First-principles data

When Y8FeSb3TeSe3 (C2/m) is calculated with SG4 (remark: doubtful: it includes the strain energy of another functional's geometry), the ΔE_mix vs. R3̄m Y₈FeSb₃Te₄ and R3̄m Y₈FeSb₃Se₄ is 22.83 meV/atom.